Computed values

chromium phosphate (#65) by r²SCAN+U -> bulk modulus 273 GPa